DFT results

Formula; Space group; Case; Theory; Remark; Result
4H-SiC; -; C self-interstitial (C_{i}), 4H polytype, charge -1, spin 1/2, about Cs symmetry, nucleus: Si with 4 C at 1.78 to 1.90 Å, 1.78 Å from the atom with the most spin, the lower in isotropic coupling's size of 2 such; HSE06; the isotropic part lacks core polarization; "isotropic ²⁹Si hyperfine coupling a 31.2 MHz; axial ²⁹Si hyperfine coupling b (A∥ = a + 2b) 0.49 MHz"
sapphire (Al2O3); -; N in an interstitial position (N_{i}), charge 0, spin 1/2, about C1 symmetry, nucleus: N with 1 O at 1.31 Å and 3 Al at 1.87 to 2.04 Å, part of the defect and with the most spin; r²SCAN on HSE06 geometries; -; "quadrupole coupling eQVzz/h of ¹⁴N -6.04 MHz; net spin on the atom (in its Voronoi cell) 0.469 electrons"
Pca2_1 Hf0.5Zr0.5O2 (001) slab in vacuum (6 cation layers); -; polar axis c, Hf and Zr in alternate planes, 1×2 cell, with 2 × (OH⁻ added on the positive face and H⁺ added on the negative face), doped with 2 La for Hf and 1 O vacancy per 53 Å² cell, dopants in the outermost cation layer at the polarization's positive face; PBEsol on r²SCAN+rVV10 geometries; "not checked against measurements; includes a lasting rearrangement of the host; sensitive to the arrangement of H"; change on doping in the vacuum-level step (polarization's positive face minus polarization's negative face) -0.34 eV
wurtzite GaN; P63mc, #186; Ga vacancy (VGa), total spin moment of 2 μB in the -1 charge state and 1 μB in the -2 charge state; HSE06; such values missed their lab check; emission width at 0 K (hole capture at charge -2) 0.34 eV
first transition state in the aqueous cleavage of the Si-O bond of Si(OH)-O at a corner of the cube Si8O12, whose other corners bear H (a cluster model of SiO2) by H3PO4; -; "3 further explicit waters, etchant at 1 mol/L, associative path; at this point: Si-O forms"; ωB97M-V/SMD//B3LYP-D4; -; "Si-O Wiberg bond order (bond to the leaving group) 0.61; intrinsic atomic orbital charge on the central Si 1.90 e; intrinsic atomic orbital charge on the leaving O -1.02 e; Si-O Wiberg bond order (forming bond) 0.28"
non-crystalline In–Ga–Zn oxide with [In]:[Ga]:[Zn] = 2:3:1; -; "O atom (bonded to 1 In and 2 Ga; 3.92 Å from the defect) at interstitial H (charge +1; as a hydroxyl; nearest metals Ga at 2.4 Å, Ga at 2.5 Å, Ga at 2.8 Å, Ga at 2.8 Å and In at 3.2 Å)"; r²SCAN; "not checked against measurements; a learned potential made the glass; without the cell's charged background, about 0.2 eV higher per unit of positive charge; with the core hole its sign may differ"; "initial-state O 1s binding-energy shift (relative to its element's mean in the defect-free film) 0.06 eV; initial-state O 1s binding-energy shift (relative to the same atom without the defect) 0.03 eV"
InP; F-43m, #216; isotropic in-plane tensile strain, (110) orientation, out-of-plane lattice spacing optimized; r²SCAN; -; "volume change (at 12% biaxial strain) 19.5 %; volume change (at 14% biaxial strain) 23.4 %; volume change (at 16% biaxial strain) 27.5 %; volume change (at 18% biaxial strain) 31.7 %; volume change (at 20% biaxial strain) 36.2 %"
non-crystalline In–Ga–Zn oxide with [In]:[Ga]:[Zn] = 1:2:1; -; "Ga atom (neighbours O at 1.87, 1.87, 1.90, 1.92 and 2.17 Å; nearest metal Zn at 3.08 Å; 4.19 Å from the defect) at an O vacancy (charge +1; the missing O was bonded to 3 Ga; nearest metals Ga at 1.7 Å, Ga at 2.7 Å, Ga at 3.2 Å, Zn at 3.3 Å and Zn at 3.4 Å)"; HSE06 on r²SCAN geometries; "not checked against measurements; a learned potential made the glass; this method's Ga and In couplings were 30 to 70% too small in two measured radicals; the isotropic part lacks core polarization; this form is never the stable one in HSE06"; "isotropic ⁶⁹Ga hyperfine coupling 58.2 MHz; principal ⁶⁹Ga hyperfine value (smallest in size) 56.9 MHz; principal ⁶⁹Ga hyperfine value (middle in size) 57.8 MHz; principal ⁶⁹Ga hyperfine value (largest in size) 59.9 MHz"